We ran DFT (PBEsol) on the band of the O-H stretch of weakly hydrogen-bonded OH bonded to Si (the lower in wavenumber of 2 such; 3 modes per cell) at the reacting site before the step O-H* + Si(nPr)(OMe)3 → O-Si(OMe)3* + C3H8 on α-cristobalite SiO2(101) with 4.9 single silanols per nm² (1.6 nm² cell) and found that its mean length of the stretching bonds is 0.985 Å.
When the band of the C-C stretch of CH3 bonded to C (mixed with the rock of CH3 bonded to C; symmetric N-C stretch of CH bonded to two C and N; the 2nd highest in wavenumber of 4 such; one mode per cell) at the reacting site after the step SiH3(NiPr2) → SiH3* + NiPr2* on clean Ru(0001) surface (cell covering 1.0 square nanometres) is calculated with rev-vdW-DF2 (remark: the product may have lower forms), the mean length of the stretching bonds is 1.532 Å.
When the band of the antisymmetric Mo-F stretch of F bonded to Mo (mixed with the Mo-O stretch of OH bonded to Hf and Mo; one mode per cell) at the reacting site after the step O-MoF5* + H2O → O-MoF4(OH)* + HF (earlier: MoF6 binds at O-H and loses F as HF) on OH-covered monoclinic HfO2(-111) (2.3 terminal OH nm⁻², 2.3 bridging OH nm⁻²) (cell covering 1.3 square nanometres) is calculated with rev-vdW-DF2 (remark: other bonds also changed, which the equation doesn't show; the product may have lower forms), the mean length of the stretching bonds is 1.885 Å.
When the band of the antisymmetric Mo-C stretch of C bonded to Mo and O (3 modes per cell) at the reacting site after the step Mo(CO)6 → Mo(CO)5* + CO* on bare Al(111) (1.1 nm² cell) is calculated with DFT (PBEsol) (remark: the product may have lower forms), the mean length of the stretching bonds is 2.040 Å.
We ran DFT (PBEsol) on the band of the N-H stretch of weakly hydrogen-bonded NH bonded to two Si (one mode per cell) at the reacting site after the step N-H* + N-HfCl3* → (N)2HfCl2* + HCl (earlier: HfCl4 binds at N-H and loses Cl as HCl) on β-Si3N4(0001) with 6.0 NH2 and 6.0 NH per nm² (1.5 nm² cell) (remark: another conformer than in r2SCAN+rVV10; the product may have lower forms) and found that its mean length of the stretching bonds is 1.033 Å.
We ran r2SCAN+rVV10 on the band of the C-C stretch of CH bonded to two C and Hf (mixed with the bend of CH bonded to two C and Hf; the higher in wavenumber of 2 such; 2 modes per cell) at the reacting site after the step HfCp(NMe2)3 → Hf(C5H5)(NMe2)2* + NMe2* on p(2×2) buckled-dimer reconstruction of clean Si(100) (cell covering 1.2 square nanometres) (remark: the product may have lower forms) and found that its mean length of the stretching bonds is 1.417 Å, its Cartesian force constant between the bond's two atoms (along the bond) is 28.8 eV/Å² and its share of the named motion in the band is 80 %.
We ran rev-vdW-DF2 on the band of the Ge-H stretch of GeH bonded to Ge and two Si (one mode per cell) at the reacting site after the step O-H* + Hf(NMe2)4 → O-Hf(NMe2)3* + HNMe2 on Si0.5Ge0.5(100), with OH on each dimer's Si and H on its Ge, on alternate sides of the row (1.2 nm² cell) (remark: one random arrangement of the alloy; the product may have lower forms) and found that its mean length of the stretching bonds is 1.564 Å.
When the band of the C-H stretch of CH3 bonded to C (the lower in wavenumber of 2 such; one mode per cell) at the reacting site after the step ZnEt2 → ZnEt* + Et* on clean Mo(110) surface (cell covering 1.1 square nanometres) is calculated with DFT (PBEsol) (remark: the product may have lower forms), the mean length of the stretching bonds is 1.183 Å.
When the band of the Ge-H stretch of GeH bonded to three Ge (4 modes per cell) at the reacting site after the step Ge-H* + MoO2Cl2 → Ge-MoO2Cl* + HCl on Ge(111), with one H on each top Ge atom (1.2 nm² cell) is calculated with r2SCAN+rVV10 (remark: the product may have lower forms), the mean length of the stretching bonds is 1.541 Å and the Cartesian force constant between the bond's two atoms (along the bond) is 15.1 eV/Å².
When the band of the O-H stretch of hydrogen-bonded OH bonded to Ga and In (the lower in wavenumber of 2 such; one mode per cell) at the reacting site before the step O-SiH2(NEt2)* + H2O → O-SiH2(OH)* + HNEt2 (earlier: SiH2(NEt2)2 binds at O-H and loses NEt2 as HNEt2) on OH-terminated amorphous InGaZnO4 (6.9 OH nm⁻²) (cell covering 1.2 square nanometres) is calculated with DFT (PBEsol) (remark: one small patch, and a learned potential made the glass), the mean length of the stretching bonds is 1.010 Å.